Calculated properties

Compound, Space group, System, Method, Density of states within about 0.4 eV of the Fermi level [states/eV per atom]
Co6HfZr2Si6, I4/mmm, "Bi_{Si} (site 1 of 3), doped with 4.17% bismuth", SCAN+rVV10, 0.495
Ti5Al2C3 MAX phase, -, "Mg_{Al}, on 1 of 8 sublattice sites", HSE, 0.263
LaPdGa, P-6m2, "In_{Ga}, on 1 of 12 sublattice sites", HSE, 0.614
alpha-TiCr2, -, "vanadium dopant on a chromium site, on 1 of 16 sublattice sites", HSE, 0.409